Computed values

r2SCAN meta-GGA run on K2NaAlF6 (space group Fm-3m), +3% biaxial strain in the (110) plane, other dimensions held finished: computed bandgap energy = 7.69 eV